DFT results

We ran r2SCAN on TaC (Fm-3m, cubic) ([110] tensile deformation with full transverse and shear relaxation) (remark: past the first instability in r2SCAN) and found that its bond distance r_Ta–C (bond with the largest elongation, ε_tensile = 40%) is 2.638 Å, its bond distance r_Ta–C (bond with the largest elongation, ε_tensile = 42.5%) is 2.669 Å and its bond distance r_Ta–C (bond with the largest elongation, ε_tensile = 45%) is 2.699 Å.